Q: What does a mean-field microkinetic model on rev-vdW-DF2 (worse than guessing on published processes) give for ruthenium thermal ALD on the Ru(0001) surface by alternating RuH$_2$(PF$_3$)$_4$ and N$_2$H$_4$ pulses (doses: 10 Pa for 2 s then 100 Pa for 10 s, with 5 s purges) (remark: this model missed its lab check; unlimited, CVD-like growth from an endless supply of gas)?
A: The net Ru growth per cycle at 200 °C is 0.19 atoms/nm² and the net Ru growth per cycle at 400 °C is 0.41 atoms/nm².